Task: estimate the DFT-r2SCAN result for trigonal Re3OsN in P-3m1.
Answer: mean atomic volume 12.6 Å³/atom

Q: What does HSE06+D3 give for rhombohedral SiS2 in R3?
A: The calculated band-gap energy is 4.07 eV.

Task: estimate the DFT-r2SCAN result for orthorhombic MgPtGe2 in Cmcm (without spin polarization).
Answer: calculated density 8.66 g/cc, cohesive energy per atom 4.19 eV per atom and density of states at the Fermi level 0.262 per eV per atom

Task: estimate the DFT-r2SCAN result for orthorhombic K2Be2MnS4 in I222.
Answer: mean atomic volume 20.1 Å³/atom

Q: What does DFT-r2SCAN give for monoclinic Ta2Co2NiSi in C2/m?
A: The magnetic moment per atom is 0.22 μ_B/atom.

Task: estimate the r2SCAN+rVV10 result for monoclinic LuSb3O8 in C2.
Answer: magnetic moment per atom 0.00 μ_B/atom

Task: estimate the DFT-HSE06 result for SrAl2O(BO3)2 in R32.
Answer: calculated smallest direct gap 6.42 eV, calculated density 2.73 g/cc and formation energy ΔE_cp relative to the most competing phases 4 meV atom⁻¹

Q: What does DFT-r2SCAN give for LiTiVO4 in P4122?
A: The formation enthalpy is -2.90 eV per atom.

Task: estimate the r2SCAN+rVV10 result for trigonal Tl2In4O7 in P-3.
Answer: magnetic moment per atom 0.00 μ_B/atom

Task: estimate the r2SCAN+rVV10 result for Sc2CF2 in R-3m.
Answer: mean atomic volume 12.6 Å³/atom

Task: estimate the diffusion Monte Carlo on cohesion (with LDA's fixed nodes, against r2SCAN+rVV10) result for antifluorite Li2Te.
Answer: DMC correction to the cohesive energy 0.01 eV per atom

Task: estimate the DFT-r2SCAN result for trigonal RbNaPbF6 in P312.
Answer: calculated density 4.06 g/cc, formation energy ΔE_cp relative to the most competing phases 20 meV atom⁻¹ and cohesive energy per atom 3.69 eV per atom

Q: What does r2SCAN+U give for CrTiF6 in P4/mmm (remark: the magnetic order is undecided)?
A: The magnetic moment per atom is 0.50 μ_B/atom.

Task: estimate the DFT-HSE06 result for triclinic Na2TlFe3O6 in P1.
Answer: calculated smallest direct gap 3.95 eV

Q: What does r2SCAN+U give for rhombohedral BaSr3NiO5 in R3m?
A: The magnetic moment per atom is 0.20 μ_B/atom.

Task: estimate the DFT-r2SCAN result for Pd6PtZn2Tl in Cmmm.
Answer: calculated density 12.65 g/cc, formation energy ΔE_cp relative to the most competing phases 79 meV atom⁻¹, cohesive energy per atom 3.83 eV per atom and density of states at the Fermi level 0.37 per eV per atom

Task: estimate the DFT-r2SCAN result for orthorhombic CaFe6Ga6 in Immm.
Answer: formation enthalpy -0.20 eV per atom

Task: estimate the DFT-r2SCAN result for orthorhombic CsZnIrF6 in Imma.
Answer: formation enthalpy -2.29 eV per atom

Task: estimate the DFT-HSE06 result for monoclinic TlRa2PaO6 in C2/m.
Answer: calculated band-gap energy 3.96 eV

Q: What does DFT-r2SCAN give for tetragonal NaFe2P2 in I4/mmm?
A: The calculated density is 4.53 g/cc, the formation energy ΔE_cp relative to the most competing phases is 59 meV atom⁻¹, the cohesive energy per atom is 3.85 eV per atom and the density of states at the Fermi level is 0.55 per eV per atom.

Q: What does r2SCAN+U fit to orders give for orthorhombic V2O3F in Amm2?
A: The spin-wave stiffness constant from a fit to the energies of magnetic configurations is 175 meV Å².

Q: What does DFT-r2SCAN give for tetragonal PbGeF8 in I41/amd?
A: The mean atomic volume is 13.0 Å³/atom.

Task: estimate the r2SCAN+rVV10 result for monoclinic NiCrO3 in P21/c.
Answer: formation enthalpy -1.81 eV per atom

Task: estimate the HSE06+D3 result for monoclinic HgAu2Se2 in C2/m.
Answer: calculated smallest direct gap 1.41 eV, calculated density 10.42 g/cc and formation energy ΔE_cp relative to the most competing phases 39 meV atom⁻¹

Q: What does DFT-PBE give for cubic Li3PS4 in I-43m?
A: The calculated band-gap energy is 1.91 eV.

Task: estimate the DFT-PBE result for hexagonal MgIn3 in P63/mmc.
Answer: mean atomic volume 25.7 Å³/atom

Q: What does DFT-r2SCAN give for cubic K2NaSbF6 in Fm-3m?
A: The shear modulus G is 15.4 GPa and the Young's modulus is 41 GPa.

Task: estimate the DFT-r2SCAN result for cubic LiEuCdGe in F-43m.
Answer: magnetic moment per atom 0.00 μ_B/atom

Task: estimate the r2SCAN+rVV10 with independent particles and HSE06's gap, where absorption reaches 1 per μm result for monoclinic CsSbSe2 in P21/c (gap: HSE06, wavelength: 589, thickness: 500) (remark: by direct transitions alone, 0.30 eV above the indirect gap).
Answer: photon energy at α = 1 × 10⁴ cm⁻¹ 2.23 eV

Task: estimate the DFT-PBE result for tetragonal RbMgSb in P4/nmm.
Answer: calculated density 3.68 g/cc, formation energy ΔE_cp relative to the most competing phases -105 meV atom⁻¹ and cohesive energy per atom 2.24 eV per atom

Q: What does DFT-r2SCAN give for Y2Fe3Ga3Se12 in P63?
A: The calculated density is 4.76 g/cc and the cohesive energy per atom is 3.92 eV per atom.

Q: What does DFT-PBE give for hexagonal ZrPdIn in P-62c?
A: The calculated density is 8.76 g/cc, the formation energy ΔE_cp relative to the most competing phases is -20 meV atom⁻¹, the cohesive energy per atom is 4.68 eV per atom and the density of states at the Fermi level is 0.57 per eV per atom.